formula, system, functional, remark, result
a-In–Ga–Zn–O with cation ratio In:Ga:Zn = 1:1:2, "H atom (neighbours Zn at 1.78 Å (which has 5 O); nearest O at 2.14 and 2.38 Å) with the most spin in its sphere at interstitial H (charge 0; as H on metal; nearest metals Zn at 1.8 Å, Ga at 2.7 Å, Zn at 2.9 Å, In at 2.9 Å and In at 3.2 Å)", r²SCAN, a learned potential made the glass; the structure isn't a minimum in HSE06; this form is never the stable one in HSE06, ¹H isotropic hyperfine coupling constant 1076 MHz; principal ¹H hyperfine coupling constant of least magnitude 1071 MHz; intermediate-magnitude principal value of the ¹H hyperfine tensor 1077 MHz; strongest principal hyperfine coupling to the hydrogen-1 nucleus 1080 MHz
amorphous InGaZnO4 with a low mass density of 4.75 g cm⁻³, "H atom (neighbours Ga at 1.59 Å (which has 3 O), Zn at 2.02 Å (4 O); nearest O at 2.46 and 2.69 Å) at an O vacancy holding one H (charge 0; as H on metal; the missing O was bonded to 2 In, 1 Ga and 1 Zn; nearest metals Zn at 2.0 Å, Ga at 2.2 Å, In at 2.6 Å, In at 2.9 Å and Ga at 3.2 Å)", HSE06 on r2SCAN geometries, not checked against measurements; a learned potential made the glass; this form is never the stable one in HSE06, ¹H isotropic hyperfine coupling constant 8 MHz; principal ¹H hyperfine coupling constant of least magnitude 7.1 MHz; intermediate-magnitude principal value of the ¹H hyperfine tensor 7.3 MHz; strongest principal hyperfine coupling to the hydrogen-1 nucleus 9.8 MHz
a-In–Ga–Zn–O with cation ratio In:Ga:Zn = 5:1:6, "H atom (neighbours Ga at 1.78 Å (which has 4 O); nearest O at 1.94 and 2.50 Å) at interstitial H (charge 0; as H on metal; nearest metals Ga at 1.8 Å, Zn at 2.6 Å, Zn at 2.7 Å, Ga at 2.7 Å and In at 3.1 Å)", r²SCAN, a learned potential made the glass; this form is never the stable one in HSE06, ¹H isotropic hyperfine coupling constant 897 MHz; principal ¹H hyperfine coupling constant of least magnitude 889 MHz; intermediate-magnitude principal value of the ¹H hyperfine tensor 897 MHz; strongest principal hyperfine coupling to the hydrogen-1 nucleus 904 MHz
Ga-Zn-O in the amorphous phase (Ga:Zn at. ratio 1:1), H that isn't a hydroxyl's at an O vacancy holding one H (charge 0; with one electron trapped on metals), HSE06 on r2SCAN geometries, not checked against measurements; a learned potential made the glass; such forms are almost never the stable ones; some sites may ionize in a larger cell, ¹H hyperfine Fermi contact term (19-site average) 54 MHz; lowest ¹H Fermi contact hyperfine coupling among 19 sites 3 MHz; maximum ¹H Fermi contact term among 19 sites 253 MHz; variability (1 SD) of the Fermi contact term of the ¹H hyperfine interaction across 19 sites 65 MHz; isotropic ¹H hyperfine coupling (mean over the 4 sites where it's bonded to 2 Ga) 84 MHz; isotropic ¹H hyperfine coupling (mean over the 9 sites where it's bonded to 1 Ga and 1 Zn) 62 MHz
Ga-Zn-O in the amorphous phase (Ga:Zn at. ratio 1:5), "H atom (neighbours Zn at 1.58 Å (which has 2 O), Ga at 1.85 Å (4 O); nearest O at 2.48 and 2.56 Å) at an O vacancy holding one H (charge 0; as H on metal; the missing O was bonded to 1 Ga and 3 Zn; nearest metals Ga at 1.7 Å, Zn at 2.1 Å, Zn at 2.1 Å, Zn at 2.5 Å and Ga at 3.2 Å)", LAK on r2SCAN geometries, not checked against measurements; a learned potential made the glass; this form is never the stable one in HSE06, ¹H isotropic hyperfine coupling constant 43.2 MHz; principal ¹H hyperfine coupling constant of least magnitude 40.9 MHz; intermediate-magnitude principal value of the ¹H hyperfine tensor 42.8 MHz; strongest principal hyperfine coupling to the hydrogen-1 nucleus 45.8 MHz
amorphous Ga-Zn oxide (Ga:Zn = 5:1), "H atom (neighbours Ga at 1.55 Å (which has 3 O); nearest O at 2.71 and 2.76 Å) at an O vacancy holding one H (charge 0; as H on metal; the missing O was bonded to 3 Ga; nearest metals Ga at 1.9 Å, Ga at 1.9 Å, Ga at 2.0 Å, Ga at 3.6 Å and Zn at 3.7 Å)", r²SCAN, not checked against measurements; a learned potential made the glass; this form is never the stable one in HSE06, ¹H isotropic hyperfine coupling constant 103 MHz; principal ¹H hyperfine coupling constant of least magnitude 98.0 MHz; intermediate-magnitude principal value of the ¹H hyperfine tensor 100 MHz; strongest principal hyperfine coupling to the hydrogen-1 nucleus 113 MHz
am-Ga2O3, hydroxyl's H at interstitial H (charge 0; with one electron trapped on metals), HSE06 on r2SCAN geometries, not checked against measurements; a learned potential made the glass; such forms are almost never the stable ones; some sites may ionize in a larger cell, ¹H hyperfine Fermi contact term (4-site average) -13 MHz; lowest ¹H Fermi contact hyperfine coupling among 4 sites -21 MHz; maximum ¹H Fermi contact term among 4 sites -6 MHz; variability (1 SD) of the Fermi contact term of the ¹H hyperfine interaction across 4 sites 6.00 MHz
In-Zn-O in the amorphous phase (In:Zn at. ratio 1:3), H that isn't a hydroxyl's at an O vacancy holding two H (charge +1; with a neutral H atom or a hole on O), HSE06 on r2SCAN geometries, a learned potential made the glass; such forms are almost never the stable ones; some sites aren't minima in HSE06; some sites ionize in HSE06, ¹H hyperfine Fermi contact term (8-site average) 383 MHz; lowest ¹H Fermi contact hyperfine coupling among 8 sites 12 MHz; maximum ¹H Fermi contact term among 8 sites 777 MHz; variability (1 SD) of the Fermi contact term of the ¹H hyperfine interaction across 8 sites 301 MHz